First-principles data

With DFT-PBEsol, we obtain for EuCuGa3 (1 0 0) [I4mm, #107] (slab thickness = 6.3 Å) (remark: not the ground state; doubtful) an electronic density of states near the Fermi level (within about 0.2 eV) of 0.977 states/eV per atom. Calculations on Au7Ag2 (10-10) [P-31m, #162] (slab thickness = 8.6 Å) with PBEsol+SOC (remark: doubtful) yield an electronic density of states near the Fermi level (within about 0.2 eV) of 0.236 states/eV per atom. With DFT-HSE06, we obtain for the (100) surface of CaPd2PAs [I4mm] (6.3 Å film) an electronic density of states near the Fermi level (within about 0.2 eV) of 0.279 states/eV per atom. Calculations on Rb3As2 (1 1 0) [C2/c, #15] (slab thickness = 18.9 Å) with DFT-r2SCAN yield an electronic density of states near the Fermi level (within about 0.2 eV) of 0.989 states/eV per atom. Calculations on the (110) surface of HfZrMoZn [F-43m] (7.0 Å film) with v2-sregTM yield an electronic density of states near the Fermi level (within about 0.2 eV) of 1.124 states/eV per atom. With r²SCAN+SOC, we obtain for Sc4BBrCl4 (0 1 0) [C2/m, #12] (slab thickness = 7.1 Å) an electronic density of states near the Fermi level (within about 0.2 eV) of 0.565 states/eV per atom. With rVV10, we obtain for a free-standing 2D crystal of AsP [R-3m, #166] (3-layer) an electronic density of states near the Fermi level (within about 0.2 eV) of 0.172 states/eV per atom. With DFT-PBEsol, we obtain for Sc5As4Se (0 1 0) [Immm, #71] (slab thickness = 5.4 Å) an electronic density of states near the Fermi level (within about 0.2 eV) of 0.358 states/eV per atom. Calculations on Mo3Cr (1 1 0) [P4/mmm, #123] (slab thickness = 4.3 Å) with HISS (remark: doubtful) yield an electronic density of states near the Fermi level (within about 0.2 eV) of 0.908 states/eV per atom. Calculations on a (10-11)-oriented film of PtAg (film thickness ca. 9 Å, Miller–Bravais indices {20-21} in the hexagonal parent, Zn substitution at the outermost Ag positions) with DFT (LDA) yield an electronic density of states near the Fermi level (within about 0.2 eV) of 0.776 states/eV per atom. Calculations on a free-standing 2D crystal of Ti2MnTe6 [C2/m, #12] (2-layer) with DFT (LDA) yield an electronic density of states near the Fermi level (within about 0.2 eV) of 0.483 states/eV per atom, a spin polarization near the Fermi level of 21.61 % and a largest local magnetic moment (spin contribution) of 3.502 μ_B. With DFT-PBEsol, we obtain for a (100)-oriented film of Pt8Al (≈8-Å-thick layer, film plane {110} in the underlying cubic frame, outermost Pt exchanged for Pd) an electronic density of states near the Fermi level (within about 0.2 eV) of 1.286 states/eV per atom.